amorphous phase of InGaZnO4 (270 K/ps quench), O atom (bonded to 2 In, 1 Ga and 1 Zn; 3.05 Å from the defect) at interstitial H (charge -1; as H on metal; nearest metals Zn at 1.6 Å, In at 1.9 Å, Zn at 2.9 Å, In at 3.1 Å and Ga at 3.2 Å) by DFT (r2SCAN) (remark: not checked against measurements; a learned potential made the glass; usually not the lowest form at this charge; without the cell's charged background, about 0.2 eV higher per unit of positive charge; with the core hole its sign may differ) -> O 1s XPS binding energy shift (initial-state approximation) referenced to the mean of all O sites in the defect-free film 0.15 eV, defect-induced initial-state shift in the O 1s binding energy of the same atom -0.19 eV
amorphous indium gallium zinc oxide with an atomic ratio of In:Ga:Zn = 5:1:6, O atom (bonded to 2 In and 1 Zn; 2.51 Å from the defect) at an O vacancy (charge +2; the missing O was bonded to 3 In; nearest metals In at 2.3 Å, In at 2.5 Å, In at 3.0 Å, In at 3.2 Å and In at 3.3 Å) by DFT (r2SCAN) (remark: not checked against measurements; a learned potential made the glass; includes a lasting rearrangement of the glass; without the cell's charged background, about 0.2 eV higher per unit of positive charge; with the core hole its sign may differ) -> O 1s XPS binding energy shift (initial-state approximation) referenced to the mean of all O sites in the defect-free film -0.04 eV, defect-induced initial-state shift in the O 1s binding energy of the same atom 0.43 eV
amorphous In-Zn oxide (In:Zn = 5:1), O atom (neighbours In at 2.07 Å (which has 6 O), In at 2.07 Å (5 O), In at 2.11 Å (6 O)), defect-free, quenched sample 1 by DFT (r2SCAN) (remark: not checked against measurements; a learned potential made the glass) -> O 1s XPS binding energy shift (initial-state approximation) referenced to the mean of all O sites in the defect-free film -0.37 eV
amorphous indium gallium zinc oxide with an atomic ratio of In:Ga:Zn = 2:3:1, O atom (bonded to 1 In and 2 Ga; 3.08 Å from the defect) at interstitial H (charge +1; as a hydroxyl; nearest metals Ga at 2.4 Å, Zn at 2.8 Å, In at 2.8 Å, In at 3.4 Å and In at 3.5 Å) by DFT (r2SCAN) (remark: not checked against measurements; a learned potential made the glass; without the cell's charged background, about 0.2 eV higher per unit of positive charge; with the core hole its sign may differ) -> O 1s XPS binding energy shift (initial-state approximation) referenced to the mean of all O sites in the defect-free film 0.12 eV, defect-induced initial-state shift in the O 1s binding energy of the same atom 0.09 eV
amorphous Ga-Zn oxide (Ga:Zn = 1:2), O atom (bonded to 2 Ga and 1 Zn; 3.35 Å from the defect) at interstitial H (charge +1; as a hydroxyl; nearest metals Ga at 2.4 Å, Zn at 2.5 Å, Zn at 2.6 Å, Ga at 2.8 Å and Zn at 3.1 Å) by DFT (r2SCAN) (remark: not checked against measurements; a learned potential made the glass; without the cell's charged background, about 0.2 eV higher per unit of positive charge; with the core hole its sign may differ) -> O 1s XPS binding energy shift (initial-state approximation) referenced to the mean of all O sites in the defect-free film 0.19 eV, defect-induced initial-state shift in the O 1s binding energy of the same atom 0.24 eV
amorphous indium gallium zinc oxide with an atomic ratio of In:Ga:Zn = 2:1:3, O atom (bonded to 2 In and 2 Zn; 3.90 Å from the defect) at interstitial H (charge -1; as H on metal; nearest metals In at 1.8 Å, In at 2.5 Å, In at 2.9 Å, In at 3.2 Å and Zn at 3.3 Å) by DFT (r2SCAN) (remark: not checked against measurements; a learned potential made the glass; usually not the lowest form at this charge; without the cell's charged background, about 0.2 eV higher per unit of positive charge; with the core hole its sign may differ) -> O 1s XPS binding energy shift (initial-state approximation) referenced to the mean of all O sites in the defect-free film -0.24 eV, defect-induced initial-state shift in the O 1s binding energy of the same atom 0.05 eV
amorphous indium gallium zinc oxide with an atomic ratio of In:Ga:Zn = 3:1:2, O atom (bonded to 3 In; 3.53 Å from the defect) at interstitial H (charge -1; as H on metal; nearest metals Zn at 1.7 Å, Zn at 1.7 Å, In at 3.0 Å, In at 3.2 Å and Ga at 3.3 Å) by DFT (r2SCAN) (remark: not checked against measurements; a learned potential made the glass; the structure isn't a minimum in HSE06; usually not the lowest form at this charge; includes a lasting rearrangement of the glass; without the cell's charged background, about 0.2 eV higher per unit of positive charge; with the core hole its sign may differ) -> O 1s XPS binding energy shift (initial-state approximation) referenced to the mean of all O sites in the defect-free film -0.45 eV, defect-induced initial-state shift in the O 1s binding energy of the same atom 0.02 eV
non-crystalline In-Ga oxide of metal composition In:Ga = 2:1, O atom (bonded to 3 In and 1 Ga; 3.16 Å from the defect) at interstitial H (charge -1; as H on metal; nearest metals In at 1.9 Å, Ga at 2.4 Å, In at 2.6 Å, Ga at 2.9 Å and In at 3.0 Å) by DFT (r2SCAN) (remark: not checked against measurements; a learned potential made the glass; usually not the lowest form at this charge; without the cell's charged background, about 0.2 eV higher per unit of positive charge; with the core hole its sign may differ) -> O 1s XPS binding energy shift (initial-state approximation) referenced to the mean of all O sites in the defect-free film 0.18 eV, defect-induced initial-state shift in the O 1s binding energy of the same atom -0.01 eV